Calculated properties

formula	case	functional	remark	result
amorphous In-Ga oxide (In:Ga = 1:2)	O atom (bonded to 2 In and 1 Ga; 3.34 Å from the defect) at an O vacancy (charge 0; the missing O was bonded to 3 Ga; nearest metals Ga at 1.5 Å, Ga at 1.6 Å, Ga at 2.6 Å, In at 3.1 Å and Ga at 3.4 Å)	LAK on r2SCAN geometries	such values missed their lab check; a learned potential made the glass	NQCC C_Q for ¹⁷O 4.59 MHz
bare m-ZrO₂(001)	etch step *OH + *OH → *O + H2O(g) (H2O forming from OH and a neighbouring OH; once the site has reacted with 2 HF), lateral cell size: 1.07 nm²	rev-vdW-DF2//r2SCAN+rVV10	not checked against measurements; other bonds change too; the initial surface may have a lower form; the surface is metastable, as it has a lower form	reaction energy (to the separated products, at the best site found) 1.80 eV
Be at an Ta site in a-Ta₅₀N₃₂O₁₈	site-averaged	DFT-r2SCAN	a learned potential made the glass	magnetic moment of the beryllium atom, m(Be) 0 μ_B; d_NN of Be 1.73 Å
In₂O₃ with an amorphous structure	In atom (bonded to 5 O and 1 H; to 6 O without the defect; 1.92 Å from the defect) at an O vacancy holding one H (charge +1; as H on metal; the missing O was bonded to 4 In; nearest metals In at 2.0 Å, In at 2.1 Å, In at 2.2 Å, In at 2.9 Å and In at 3.5 Å)	LAK on r2SCAN geometries	such values missed their lab check, which had only other elements; a learned potential made the glass	¹¹⁵In NQCC (C_Q) -92 MHz